DFT results

## dissociation of adsorbed SiBrCl₂ into SiCl₂* and Br* on Si-terminated C54 TiSi₂(111)
rev-vdW-DF2 results
silicon-bromine distance in the activated complex (bond being broken): 3.11 Å
imaginary frequency of the transition state (magnitude, rigid slab): 28 1/cm
Bader charge on the adsorbate in the transition state (net): -0.75 e
ΔE_ZPE‡ for the forward reaction: -0.01 eV

## surface decomposition of SiBr₂I₂* to SiBrI₂* + Br* on the Si termination of NbSi₂(101̄2)
rev-vdW-DF2 results
remark: further bonds break past the saddle
silicon-bromine distance in the activated complex (bond being broken): 2.35 Å
imaginary frequency of the transition state (magnitude, rigid slab): 26 1/cm
Bader charge on the adsorbate in the transition state (net): -0.41 e
ΔE_ZPE‡ for the forward reaction: -0.02 eV